DFT results

Task: estimate the r2SCAN+D3(BJ)-ATM result for monoclinic Ga$_{2}$Al$_{3}$N$_{5}$ (space group C2/m) (remark: doubtful).
Answer: average electron effective mass 0.37 m0